First-principles data

vdW-DF3-opt2 gives the (010) surface of AgCdInSe3 (Cm) (8.5 Å film) an ionization energy of 5.69 eV.

DFT (r2SCAN) predicts that a (11-20) slab of rhombohedral WSiC2 (R3m) (film thickness 6.2 Å) has an ionization energy of 4.73 eV.

HISS predicts that a (010) slab of monoclinic ordered Mg0.25Cd0.5Zn0.25O (C2/m) (film thickness 6.3 Å) has an ionization energy of 5.99 eV.

DFT (PBEsol) gives a (10-11) slab of trigonal Hf2CN4 (P-3m1) (film thickness 5.7 Å) an ionization energy of 5.63 eV.

MGGAC gives a sheet of trigonal cobalt chloride CoCl3 (P-31m) (4 layers thick) an ionization energy of 7.81 eV.

DFT (r2SCAN) gives a (001) slab of monoclinic gadolinium ruthenium oxide GdRuO4 (P21/c) (film thickness 3.6 Å) (remark: not the ground state) an ionization energy of 4.72 eV.

HSE12 gives a (11-20) slab of trigonal CaAlSiH (P3m1) (film thickness 10.3 Å) an ionization energy of 4.60 eV.

DFT (PBEsol) predicts that the (001) surface of LiCaAs (Pnma) (11.8 Å film) has an ionization energy of 2.66 eV.

DFT (r2SCAN) predicts that a (11-20) slab of rhombohedral magnesium lanthanum niobium oxide MgLa2NbO6 (R-3) (film thickness 5.7 Å) has an ionization energy of 3.13 eV.

HISS gives a neutral selenium-on-sulfur antisite defect (site 1 of 9) in a sheet of ordered W0.4Mo0.6S1.8Se0.2 (30-atom host supercell) (remark: doubtful) an ionization energy of 6.18 eV.

DFT (r2SCAN) predicts that a (11-20) slab of rhombohedral Ca2AuO2Br (R-3m) (film thickness 3.8 Å) has an ionization energy of 4.50 eV.

DFT (r2SCAN) gives the (100) surface of CsZnInP2 (C2/m) (13.3 Å film) an ionization energy of 3.69 eV.

hybrid DFT (HSE06) gives the (100) surface of HgSe (Pmmn) (8.7 Å film) an ionization energy of 5.96 eV. When HgSe (F-43m) is measured, the ionisation energy is 5.8 eV (photoelectric threshold).

DFT-LDA gives the (101) surface of Tl2SeI4 (I4/mmm) (5.9 Å film) an ionization energy of 5.47 eV.

DFT (PBEsol) gives the (101) surface of ThCr2Si2-type BaRu2As2 (I4/mmm) (3.9 Å film) an ionization energy of 4.32 eV.

rev-vdW-DF2 gives a sheet of orthorhombic WSSe (Pnma) (layer number N = 1) an ionization energy of 5.50 eV.

DFT (PBEsol) predicts that a (010) slab of monoclinic ordered Mg0.5Cd0.25Zn0.25O (Cm) (film thickness 8.3 Å) has an ionization energy of 5.69 eV.

WC gives a (100) slab of tetragonal rubidium lithium fluoride RbLi2F3 (I4/mmm) (film thickness 5.8 Å) an ionization energy of 6.71 eV.

HISS predicts that a sheet of W3MoS4Te4 (Cm) (2 layers) has an ionization energy of 5.48 eV.

EV93 gives a (010) slab of α-RuP4 (P21/c) (film thickness 11.6 Å) an ionization energy of 4.83 eV.

hybrid DFT (HSE06) predicts that a (100) slab of tetragonal ordered Hg0.6Zn0.4Te (I-4m2) (film thickness 6.7 Å) has an ionization energy of 5.38 eV.

DFT (r2SCAN) predicts that a (010) slab of triclinic barium vanadium tin fluoride BaVSn2F8 (P-1) (film thickness 5.5 Å) has an ionization energy of 3.27 eV.

hybrid DFT (HSE06) predicts that a (010) slab of monoclinic ordered Cd0.2Hg0.2Zn0.6Te (Cm) (film thickness 4.4 Å) has an ionization energy of 5.80 eV.

hybrid DFT (HSE06) gives the (100) surface of BPSe4 (I-4) (11.2 Å film) an ionization energy of 5.88 eV.

DFT (PBEsol) gives a (11-20) slab of rhombohedral calcium zirconium nickel antimonide CaZrNi2Sb2 (R3m) (film thickness 4.3 Å) an ionization energy of 3.56 eV.

N12 predicts that a sheet of monoclinic ordered Sn0.5Ge0.5Se2 (C2/c) (layer number N = 1) has an ionization energy of 5.57 eV.

DFT (r2SCAN) gives a (100) slab of tetragonal sodium cadmium indium sulfide NaCd2InS4 (I-42m) (film thickness 9.0 Å) an ionization energy of 5.98 eV.

r²SCAN+D3(BJ)-ATM predicts that a (100) slab of orthorhombic AgAlO2 (film thickness 10.7 Å) has an ionization energy of 5.46 eV.

SCAN gives a sheet of rhombohedral HfTeHI (R3m) (layer number N = 1) (remark: doubtful) an ionization energy of 4.49 eV.

r²SCAN+rVV10 predicts that tellurium substituting for chlorine in a sheet of MnSn2O2Cl2 (1 out of 10) (remark: not the ground state) has an ionization energy of 4.99 eV.

optB88-vdW gives a sheet of monoclinic ordered Hf0.6Zr0.4S0.2Se1.8 (Cm) (layer number N = 1) an ionization energy of 5.94 eV.

DFT (PBEsol) gives a (10-10) film of rubidium lithium chromium iodide Rb2LiCrI6 (slab thickness of about 14 Å, indexed in the ordered cell, I atoms nearest the surface replaced with Br) an ionization energy of 5.17 eV.